Computed values

formula, space group, functional, result
Sb12SiO20, I23, r²SCAN, energy of formation -1.5 eV/atom
cesium tungsten oxide (CsW2O6), Fd-3m, PBEsol, shear modulus 88 GPa; Young's modulus 215 GPa